Formula; Space group; Theory; Average DOS within approximately ±0.2 eV of the Fermi level [states/eV per atom]
Sc4ZnC2Bi; P-6m2, No. 187; TASK; 0.465